Rb5H4Cl [Immm, no. 71] by SevenNet-0 (machine-learned potential) → bulk modulus 13 GPa
Ga2Al2NP3 [C2, no. 5] by DFT-PBEsol → bulk modulus 104 GPa
Cu4InAu3Sn4 [I-42m, no. 121] by SevenNet-0 (machine-learned potential) → bulk modulus 78 GPa
InGaAlP3 [C222_1, no. 20] by DFT-PBEsol → bulk modulus 79 GPa
RuPt3 [Pmmm, no. 47] by DFT-PBEsol → bulk modulus 305 GPa
Mg3AsBr3 [Pm, no. 6] by PET-OMAD-S+D3(BJ) (machine-learned potential) (remark: doubtful: it relaxed to a cell whose proportions differ from the given one's by over 8%) → bulk modulus 13 GPa
ordered CrTe1.25Se0.75 [R3, no. 146] by DFT-PBEsol → bulk modulus 74 GPa
Mg6HfO8 [Fm-3m] by MACE-MPA-0 (machine-learned potential) → bulk modulus 125 GPa
In5GaSb5As [P3m1, no. 156] by MACE-MPA-0 (machine-learned potential) → bulk modulus 43 GPa
TaV4CN4 [P3m1, no. 156] by SevenNet-0 (machine-learned potential) → bulk modulus 306 GPa
Ta5Sn [Cmmm, no. 65] by DFT-PBEsol → bulk modulus 196 GPa
BaHfN2 [I-42d, no. 122] by PET-MAD-S 1.6 (machine-learned potential) → bulk modulus 94 GPa
Ga2Al2Te5Se [Cm, no. 8] by MACE-MPA-0+D3(BJ) (machine-learned potential) → bulk modulus 33 GPa
MgLa2SiO6 [R-3, no. 148] by LDA+U → bulk modulus 192 GPa
NiCu2In [P4/mmm, no. 123] by PET-OMat-S (machine-learned potential) → bulk modulus 130 GPa
Pt6InGe [I-42m, no. 121] by MACE-MPA-0 (machine-learned potential) → bulk modulus 194 GPa